First-principles data

## Sn3S5Se (P3m1), at 0.5 GPa
PBE+D3(BJ) results
volume change: -1.679 %

## Y2ScInN4 (No. 160)
PET-OMAD-S (machine-learned potential) results
E_form: -1.40 eV/atom

## SnSiO4 (No. 166)
PBE results
effective mass of electrons: 0.44 mₑ

## GdFe4B (No. 191)
PBE+U results
largest atomic spin magnetic moment: 7.060 μB